{"formula": "InGaSc2N4", "sg": "R3m", "case": "+3% biaxial strain in the (0001) plane, other dimensions held", "xc": "PBE", "mean electron mass [m_e]": 0.18}
{"formula": "Ca5CdO6", "sg": "Cm", "case": "-0.75% [100] uniaxial strain", "xc": "PBE", "mean electron mass [m_e]": 0.43}
{"formula": "ordered Hf0.5Zr0.5S2", "sg": "P-3m1", "case": "ε = -2.4% along [1-100], all other strain components zero", "xc": "PBE+D3(BJ)", "mean electron mass [m_e]": 0.49}
{"formula": "BiSb5Se3Te6", "case": "isolated sheet, εxx = +1.5%, other strain components zero, x ∥ shortest lattice vector", "xc": "revPBE+D3(BJ)", "mean electron mass [m_e]": 0.10}